With PBEsol, we obtain for Cl_S (next to 1 Hf and 2 V) in a sheet of Hf₂VS₄Te₂ (sublattice concentration 1/12) a work function φ of 5.16 eV.
Calculations on the (001) facet of Sc₆Ag₅Sn [Immm] (21.7-Å-thick slab) with HSE06 yield a work function φ of 3.70 eV.
With HSE06, we obtain for the (110) facet of Pt₂Ni₃Al₅ [P2/m] (10.9-Å-thick slab) a work function φ of 4.55 eV.
Calculations on the (110) facet of Ti₃VCo₄ [P4/mmm] (8.3-Å-thick slab) with PBEsol yield a work function φ of 4.24 eV.